Simulation summary

Crystal, System, Method, Remark, Result
H-terminated Si(110) (one H per top-layer Si atom), "methylsilane adsorbed, surface cell area 1.25 nm², p = 10 Pa", transition-state theory on rev-vdW-DF2//r²SCAN+rVV10, not checked against measurements, "log10(equilibrium coverage) of the molecularly adsorbed species at 250 °C, as a fraction of sites and with reactions neglected -9.0"
clean TiN(100), "reaction BuSH → SBu* + H* (by S-H scission, with the H going to the surface's N; BuSH = butanethiol), surface cell area 1.16 nm², p = 10 Pa", transition-state theory on rev-vdW-DF2//r²SCAN+rVV10, "this method missed its lab check on sticking probabilities; the product can fall back, so it assumes a further step that takes 1 s; with estimated vibrations", "common logarithm of the net per-site reaction rate in s⁻¹ at 150 °C, competition from other reactions ignored -3.7; common logarithm of the net per-site reaction rate in s⁻¹ at 250 °C, competition from other reactions ignored -5.6; common logarithm of the net per-site reaction rate in s⁻¹ at 350 °C, competition from other reactions ignored -6.8; common logarithm of the net per-site reaction rate in s⁻¹ at 450 °C, competition from other reactions ignored -7.7"
reaction 2 Ni(iPr-dad)2(g) + SiCl4(g) + 2 H2(g) → Ni2Si(s) + 4 iPr-dad(g) + 4 HCl(g), "iPr-dad: 1,4-diisopropyl-1,4-diazabutadiene", r²SCAN+rVV10//rev-vdW-DF2, "this method missed its lab check, putting depositions too far uphill", "ΔE_rxn (electronic) 3.38 eV; Δ_rG at 200 °C, p_i = 1 bar for every gas 0.27 eV; Δ_rG at 300 °C, p_i = 1 bar for every gas -0.35 eV; Δ_rG at 400 °C, p_i = 1 bar for every gas -0.96 eV"
gas-phase reaction Al(CH3CH(CH3)O)(CH3)2 + SiH(NH2)3 → AlH(CH3CH(CH3)O)(CH3) + Si(CH3)(NH2)3, second reactant: a molecular model of a hydride on nitride; surface modeled: silicon nitride, transition-state theory with Eckart tunneling on PW6B95-D3(BJ)//ωB97X-D3(BJ), "not checked against measurements; the pair has a much lower bound form, so the molecule may stay on the site instead; another of the model's groups binds in the highest saddle, which may lie too low", log₁₀[k_∞(100 °C)/(cm³ molec⁻¹ s⁻¹)] -22.5; log₁₀[k_∞(200 °C)/(cm³ molec⁻¹ s⁻¹)] -21.5; log₁₀[k_∞(300 °C)/(cm³ molec⁻¹ s⁻¹)] -20.9; log₁₀[k_∞(400 °C)/(cm³ molec⁻¹ s⁻¹)] -20.4